Simulation summary

Within HSE06, tetragonal Zn2NiCo (space group P4/mmm) is found to have an elastic constant C13 of 137.4 GPa, an elastic constant C33 of 211.4 GPa, an elastic constant C44 of 127.8 GPa, a Poisson's ratio (Hill average) of 0.282, a longitudinal speed of sound in a polycrystal of 5.548 km/s and a transverse speed of sound in a polycrystal of 3.054 km/s.
D019 InTi3 was studied in LDA, where its formation energy equals -0.21 eV per atom.
monoclinic Rh2Mn (space group C2/m) was studied in WC (remark: not the ground state), where its density of states within about 0.2 eV of the Fermi level equals 1.261 states/eV per atom, its spin polarisation near the Fermi level equals 41.77 % and its largest spin moment on one atom equals 3.129 μB.
Within r2SCAN, orthorhombic Pd2Nb (space group Cmcm) is found to have a density of states within about 0.2 eV of the Fermi level of 0.831 states/eV per atom, a Drude plasma energy (mean over directions) of 3.991 eV and a resistivity times mean free path, ρλ (mean over directions) of 11.66 10⁻¹⁶ Ω m².
NbRu (space group Cmmm) was studied in LDA, where its density of states within about 0.4 eV of the Fermi level equals 0.981 states/eV per atom.
Within r2SCAN, monoclinic GaCdCuTe3 (space group Cm) is found to have a computed smallest direct gap of 0.335 eV.
Within HSE06+BSE, orthorhombic VInO4 (+1.6% uniaxial deformation along [100]) is found to have a binding energy of the lowest direct exciton of 1.038 eV, an energy of the lowest bright exciton of 3.756 eV and a refractive index at 589 nm with excitons of 2.105.
TiSi3C4 (space group P-4m2) (at 8 GPa) was studied in GFN1-xTB (tight binding), where its computed smallest direct gap equals 0.935 eV.
LaTi2InC (space group P4/mmm) was studied in r²SCAN+SOC (remark: doubtful: the cells may be in different spin or electronic states, so their differences needn't come from the stated change), where its density of states within about 0.2 eV of the Fermi level equals 0.672 states/eV per atom.
hexagonal ZnLaSi (space group P-6m2) was studied in PBEsol, where its resistivity from phonons at 300 K (in the basal plane) equals 61.54 μΩ cm, its resistivity from phonons at 300 K (along c) equals 127.1 μΩ cm, its electron-phonon coupling constant λ equals 0.885 and its electrons' mean free path at 300 K equals 2.731 nm.
Within optB86b-vdW, monoclinic CdCu2GeSeTe3 (space group Cm) (-0.75% (001) biaxial strain) is found to have a computed band gap of 0.00 eV.
Within PBEsol, tetragonal FePdOTe (space group P4/nmm) (external pressure of 1.5 GPa) is found to have a change in volume of -1.373 %.